Calculations on a (100) film of mercury thallium chloride HgTlCl (about 9 Å thick (on the ordered crystal's own axes), with Br for the outermost Cl) with hybrid DFT (HSE06) yield an ionization energy of 5.25 eV.